GGA-PBEsol gives InNa7S3 [I4/mmm] (wavelength: 633, thickness: 10) a reflectance difference between polarizations at 633 nm of 4 points. r2SCAN with spin-orbit coupling gives FPb3S3Tl [R3m] a r²SCAN single-axis weight of the spin polarisation at the bottom of the conduction band of 95 %, a conduction-band-edge spin splitting calculated with r²SCAN of 40 meV, a r²SCAN VB-edge uniaxial spin fraction of 50 %, a r2SCAN spin splitting at the valence band maximum of 48 meV and a Rashba parameter at the conduction band minimum (r2SCAN) of 0.59 eV Å. r2SCAN+rVV10 predicts that CuSb2Y [P4/nmm] has a magnetization M of 0.00 Bohr magnetons per atom. GGA-PBEsol predicts that O21P6SiTh2 [P-1] has a clamped-ion dielectric permittivity ε(∞) of 2.79, a frequency of the softest optical mode at the Brillouin-zone center of 58 cm⁻¹ and a highest zone-centre vibrational frequency including the LO shift of 1239 cm⁻¹. r2SCAN+rVV10 gives BiBr6InRb2 [I4/m] a formation energy of -1.28 eV atom⁻¹. r²SCAN predicts that Li2MgB4 [R-3m] has a mean atomic volume of 11.0 Å^3/atom. r2SCAN+rVV10 gives PdSe2Tl2 [Pbam] a formation energy of -0.43 eV atom⁻¹. r²SCAN predicts that KCuZrS3 [Cmcm] has a clamped-ion dielectric permittivity ε(∞) of 7.24.